Simulation summary

gaseous SnCl4(OH2), name: aquatetrachlorotin | binary-encounter-Bethe (BEB) theory on G0W0 levels//ωB97X-D3(BJ) (remark: not checked against measurements) | total EI cross section (100 eV) 18.5 Å² | total EI cross section (200 eV) 14.3 Å² | total EI cross section (500 eV) 8.20 Å² | total EI cross section (1000 eV) 4.92 Å²
gaseous InHCl2, name: dichlorohydridoindium | binary-encounter-Bethe (BEB) theory on G0W0 levels//ωB97X-D3(BJ) (remark: not checked against measurements) | total EI cross section (100 eV) 10.9 Å² | total EI cross section (200 eV) 8.68 Å² | total EI cross section (500 eV) 5.18 Å² | total EI cross section (1000 eV) 3.17 Å²
gaseous WO2(OiPr)2, name: diisopropoxodioxotungsten | binary-encounter-Bethe (BEB) theory on G0W0 levels//ωB97X-D3(BJ) (remark: not checked against measurements) | total EI cross section (100 eV) 27.6 Å² | total EI cross section (200 eV) 22.7 Å² | total EI cross section (500 eV) 13.7 Å² | total EI cross section (1000 eV) 8.37 Å²
gaseous SF3Br, name: bromotrifluorosulfur | binary-encounter-Bethe (BEB) theory on G0W0 levels//ωB97X-D3(BJ) (remark: not checked against measurements) | total EI cross section (100 eV) 10.0 Å² | total EI cross section (200 eV) 8.62 Å² | total EI cross section (500 eV) 5.41 Å² | total EI cross section (1000 eV) 3.37 Å²
gaseous GeMeCl3, name: trichloro(methyl)germane | binary-encounter-Bethe (BEB) theory on G0W0 levels//ωB97X-D3(BJ) (remark: not checked against measurements) | total EI cross section (100 eV) 15.4 Å² | total EI cross section (200 eV) 11.8 Å² | total EI cross section (500 eV) 6.73 Å² | total EI cross section (1000 eV) 4.02 Å²
gaseous BH2Br, name: bromoborane | binary-encounter-Bethe (BEB) theory on G0W0 levels//ωB97X-D3(BJ) (remark: not checked against measurements) | total EI cross section (100 eV) 6.47 Å² | total EI cross section (200 eV) 4.85 Å² | total EI cross section (500 eV) 2.72 Å² | total EI cross section (1000 eV) 1.62 Å²
gaseous BMe2Br, name: bromodimethylborane | binary-encounter-Bethe (BEB) theory on G0W0 levels//ωB97X-D3(BJ) (remark: not checked against measurements) | total EI cross section (100 eV) 12.0 Å² | total EI cross section (200 eV) 9.17 Å² | total EI cross section (500 eV) 5.23 Å² | total EI cross section (1000 eV) 3.13 Å²
gaseous CuCl(CO), name: carbonylchlorocopper | binary-encounter-Bethe (BEB) theory on G0W0 levels//ωB97X-D3(BJ) (remark: not checked against measurements) | total EI cross section (100 eV) 9.46 Å² | total EI cross section (200 eV) 8.43 Å² | total EI cross section (500 eV) 5.60 Å² | total EI cross section (1000 eV) 3.61 Å²
gaseous SiBr(OMe)3, name: bromotrimethoxysilane | binary-encounter-Bethe (BEB) theory on G0W0 levels//ωB97X-D3(BJ) (remark: not checked against measurements) | total EI cross section (100 eV) 20.3 Å² | total EI cross section (200 eV) 16.3 Å² | total EI cross section (500 eV) 9.71 Å² | total EI cross section (1000 eV) 5.91 Å²
gaseous SnCl3(OCH2CF3), name: trichloro(2,2,2-trifluoroethoxo)tin | binary-encounter-Bethe (BEB) theory on G0W0 levels//ωB97X-D3(BJ) (remark: not checked against measurements) | total EI cross section (100 eV) 21.0 Å² | total EI cross section (200 eV) 17.4 Å² | total EI cross section (500 eV) 10.5 Å² | total EI cross section (1000 eV) 6.48 Å²
gaseous TaCl4(dmae), name: tetrachloro(2-dimethylaminoethoxo)tantalum | binary-encounter-Bethe (BEB) theory on G0W0 levels//ωB97X-D3(BJ) (remark: not checked against measurements) | total EI cross section (100 eV) 32.4 Å² | total EI cross section (200 eV) 25.5 Å² | total EI cross section (500 eV) 14.9 Å² | total EI cross section (1000 eV) 8.98 Å²
gaseous WO2I2, name: diiododioxotungsten | binary-encounter-Bethe (BEB) theory on G0W0 levels//ωB97X-D3(BJ) (remark: not checked against measurements) | total EI cross section (100 eV) 16.5 Å² | total EI cross section (200 eV) 12.9 Å² | total EI cross section (500 eV) 7.49 Å² | total EI cross section (1000 eV) 4.53 Å²
gaseous CCl3I, name: trichloroiodomethane | binary-encounter-Bethe (BEB) theory on G0W0 levels//ωB97X-D3(BJ) (remark: not checked against measurements) | total EI cross section (100 eV) 16.2 Å² | total EI cross section (200 eV) 12.3 Å² | total EI cross section (500 eV) 6.94 Å² | total EI cross section (1000 eV) 4.14 Å²
gaseous Ge(OMe)4, name: tetramethoxygermane | binary-encounter-Bethe (BEB) theory on G0W0 levels//ωB97X-D3(BJ) (remark: not checked against measurements) | total EI cross section (100 eV) 21.7 Å² | total EI cross section (200 eV) 17.8 Å² | total EI cross section (500 eV) 10.7 Å² | total EI cross section (1000 eV) 6.56 Å²
gaseous SnH2Cl2, name: dichlorodihydridotin | binary-encounter-Bethe (BEB) theory on G0W0 levels//ωB97X-D3(BJ) (remark: not checked against measurements) | total EI cross section (100 eV) 10.7 Å² | total EI cross section (200 eV) 8.07 Å² | total EI cross section (500 eV) 4.52 Å² | total EI cross section (1000 eV) 2.68 Å²
gaseous SiS2, name: silicon disulfide | binary-encounter-Bethe (BEB) theory on G0W0 levels//ωB97X-D3(BJ) (remark: not checked against measurements) | total EI cross section (100 eV) 9.80 Å² | total EI cross section (200 eV) 7.18 Å² | total EI cross section (500 eV) 3.96 Å² | total EI cross section (1000 eV) 2.34 Å²
gaseous GeFI3, name: fluorotriiodogermane | binary-encounter-Bethe (BEB) theory on G0W0 levels//ωB97X-D3(BJ) (remark: not checked against measurements) | total EI cross section (100 eV) 18.0 Å² | total EI cross section (200 eV) 13.4 Å² | total EI cross section (500 eV) 7.53 Å² | total EI cross section (1000 eV) 4.48 Å²
gaseous AlBr3(SMe2), name: tribromo(dimethyl sulfide)aluminium | binary-encounter-Bethe (BEB) theory on G0W0 levels//ωB97X-D3(BJ) (remark: not checked against measurements) | total EI cross section (100 eV) 23.9 Å² | total EI cross section (200 eV) 17.9 Å² | total EI cross section (500 eV) 10.0 Å² | total EI cross section (1000 eV) 5.95 Å²
gaseous GeHBr3, name: tribromogermane | binary-encounter-Bethe (BEB) theory on G0W0 levels//ωB97X-D3(BJ) (remark: not checked against measurements) | total EI cross section (100 eV) 15.0 Å² | total EI cross section (200 eV) 11.1 Å² | total EI cross section (500 eV) 6.13 Å² | total EI cross section (1000 eV) 3.62 Å²
gaseous SiFBr2I, name: dibromofluoroiodosilane | binary-encounter-Bethe (BEB) theory on G0W0 levels//ωB97X-D3(BJ) (remark: not checked against measurements) | total EI cross section (100 eV) 15.8 Å² | total EI cross section (200 eV) 12.0 Å² | total EI cross section (500 eV) 6.83 Å² | total EI cross section (1000 eV) 4.09 Å²
gaseous CF2BrCF2Br, name: 1,2-dibromotetrafluoroethane | binary-encounter-Bethe (BEB) theory on G0W0 levels//ωB97X-D3(BJ) (remark: not checked against measurements) | total EI cross section (100 eV) 14.9 Å² | total EI cross section (200 eV) 12.6 Å² | total EI cross section (500 eV) 7.81 Å² | total EI cross section (1000 eV) 4.86 Å²
gaseous InBr2I, name: dibromoiodoindium | binary-encounter-Bethe (BEB) theory on G0W0 levels//ωB97X-D3(BJ) (remark: not checked against measurements) | total EI cross section (100 eV) 16.3 Å² | total EI cross section (200 eV) 12.4 Å² | total EI cross section (500 eV) 7.13 Å² | total EI cross section (1000 eV) 4.30 Å²